PET-MAD-S 1.6 (machine-learned potential) gives IrCoGeSi [P21] a cell volume per atom of 12.9 A^3/atom. vdW-DF-cx gives a neutral vacancy on the cadmium sublattice (site 1 of 2) in Zn₂CdSe₃ [P3m1, trigonal] (48-site supercell) (remark: doubtful) a total spin moment per cell of 0.030 Bohr magnetons. DFT-PBEsol gives Ga2InBAs4 [Pm] a lattice constant a of 6.521 angstrom, a unit cell dimension b of 3.886 angstrom and a lattice constant c of 6.813 angstrom. PW91 predicts that the (11-20) surface of AlInSe₃ [R3c, rhombohedral] (slab thickness = 10.0 Å) has a conduction band minimum below the vacuum level of 4.86 eV. LAK predicts that an atomically thin sheet of tetradymite-type Bi₂Se₂Te (N = 3 layers) has a valence band maximum below the vacuum level of 5.67 eV. PBE0@PBE predicts that Mo₃WTe₈ [Pmm2, orthorhombic] has a theoretical widest gap in the density of states around EF of 1.772 eV and a theoretical energy gap between occupied and unoccupied states of 1.772 eV. DFT-PBEsol gives the (1 1 0) surface of rocksalt sodium chloride (slab thickness = 11.9 Å) a surface energy per unit area of 0.35 J/m2. Measurements on NaCl (Fm-3m) find a surface energy of 0.3 J/m² (experimental). DFT-PBE predicts that substitutional nitrogen on the oxygen site (7-fold site) in TaRbCs₂O₈ [I-42m, tetragonal] (on 1 of 16 sublattice sites) (remark: doubtful: it includes the strain energy of another functional's geometry) has a substitution energy E_sub of 2.55 eV. HSE06@PBE predicts that the (1 1 0) surface of Si₃C₂Ge [C222₁, orthorhombic] (slab thickness = 13.6 Å) has a theoretical smallest direct gap of 1.236 eV. DFT (r2SCAN) predicts that the (1 1 0) surface of CoVSi [F-43m, cubic] (slab thickness = 5.7 Å) has a WF of 4.50 eV. MACE-MPA-0+D3(BJ) (machine-learned potential) gives ZnTiO3 [C2/m] a cell volume per atom of 11.5 A^3/atom. DFT-PBEsol gives SnHfGe₂O₈ [P2/m, monoclinic] an average distance from Sn to its 6 nearest neighbors of 2.050 angstrom and an average distance from Ge to its 6 nearest neighbors of 1.929 angstrom. HSEsol gives substitutional tantalum on the zirconium site (site 1 of 2) in a sheet of Zr₂N₂ClBr (on 1 of 8 sublattice sites) (remark: doubtful) a WF of 4.50 eV. DFT (LDA) gives a sheet of MnPtSeS3 a magnetic moment per atom of 0.50 Bohr magnetons per atom. AM05 gives GeTiSn₂O₈ [R3m, rhombohedral] (remark: doubtful: it includes the strain energy of another functional's geometry) a ΔHf of -1.75 eV atom⁻¹. DFT-PBE predicts that Zn substituting for Mn in B2 PdMn [Pm-3m] (1 in 16) has a D(E) averaged from about 0.4 eV below to about 0.4 eV above EF of 0.569 states/eV per atom, a spin polarisation in the vicinity of the Fermi level of -3.78 %, a total spin moment per cell of 4.402 Bohr magnetons and a max. atomic spin moment ms of 3.899 Bohr magnetons. GFN1-xTB (tight binding) predicts that CuAu-ordered Ga₂AsP has a θD from the mean sound velocity of 315.5 K. vdW-DF-cx predicts that Pt₃Se₄Te₂ [P3m1, trigonal] has a D(E) averaged from about 0.2 eV below to about 0.2 eV above EF of 0.349 states/eV per atom. DFT-PBEsol predicts that the (010) surface of ZrTiSi2 [Pmc21] (10.3 Å film) has a surface energy per unit area of 2.53 J/m2. DFT (r2SCAN) gives Sn₂CuAu [P312, trigonal] a lattice constant a of 7.358 angstrom, a lattice constant c of 5.327 angstrom, a mass per unit volume of 9.931 g/cm^3, a mean nearest-neighbour distance of 2.668 angstrom and a minimum interatomic distance of 2.663 angstrom. HSEsol gives the (0 0 1) surface of alpha-germanium (hydrogen-terminated film, 4.3 Å thick) a conduction band minimum below the vacuum level of 3.04 eV. DFT (r2SCAN) predicts that Mn substituting for Li (site 1 of 2) in beta-Li3PO4 [Pmn21] (8.33% Mn) has a lattice constant a of 6.186 angstrom, a unit cell dimension b of 5.241 angstrom, a lattice constant c of 4.856 angstrom, an average distance from the dopant site to its 4 nearest neighbors of 2.127 angstrom and a relative variation of the volume per atom of 3.334 %. SevenNet-l3i5 (machine-learned potential) gives the (11-20) surface of SrGaAl2As [P3m1] (8.5 Å film) a surface energy per unit area of 0.50 J/m2. MACE-MPA-0+D3(BJ) (machine-learned potential) predicts that P substituting for S in a sheet of In6TeSe3S2 (1 in 6) has a substitution energy E_sub of 1.69 eV. PBE+D3(BJ) predicts that neutral gold on the zinc site in Zn₂LiAu [Fm-3m, cubic] (32-atom supercell, elemental reference states) (remark: doubtful: it includes the strain energy of another functional's geometry) has a formation energy E_f of 0.00 eV. DFT-PBEsol predicts that Al2Cu [Cmcm] has a D(E) averaged from about 0.4 eV below to about 0.4 eV above EF of 0.345 states/eV per atom. DFT-PBEsol gives NbTaN [P3m1, trigonal] a ΔHf of -0.95 eV atom⁻¹. DFT (LDA) gives InBi₂SbS₂Te₄ [Pm, monoclinic] (remark: doubtful: it includes the strain energy of another functional's geometry) a ΔHf of -0.29 eV atom⁻¹. DFT (r2SCAN) gives a neutral vacancy on the titanium sublattice (site 2 of 2) in Ti₃HfN₄ [R-3m, rhombohedral] (32-site supercell) a D(E) averaged from about 0.4 eV below to about 0.4 eV above EF of 0.373 states/eV per atom. DFT-PBEsol gives the (100) surface of TaWGe4 [Cmmm] (4.7 Å film) a theoretical Eg of 0.00 eV. DFT-PBEsol gives InSc₂N₃ [P-3m1, trigonal] a lattice constant a of 3.222 angstrom, a lattice constant c of 7.779 angstrom, a mass per unit volume of 5.860 g/cm^3, a mean nearest-neighbour distance of 2.250 angstrom and a minimum interatomic distance of 2.231 angstrom. DFT-PBE gives the (0 1 0) surface of HfTiO₄ (hafnium titanate) [Pc, monoclinic] (slab thickness = 14.2 Å) a valence band maximum below the vacuum level of 7.49 eV.